First-principles data

potassium manganese fluoride (KMnF$_5$) [Immm] by HSE => HSE06 band gap reduction on ferromagnetic spin alignment 0.79 eV, FM-state bandgap (HSE06) 3.11 eV
Fe4CrO8 [Cm] by r²SCAN+U => E$_{form}$ -1.64 eV atom⁻¹
potassium nickel cobalt fluoride (KNiCoF$_6$) [P2/m] by r²SCAN+U fit to orders, Monte Carlo => Néel temperature T$_N$ from a fit to the energies of magnetic orderings 352 K
lead hafnium oxide (Pb$_2$HfO$_4$) [Aea2] by r²SCAN+rVV10 => magnetization M 0.00 μB per atom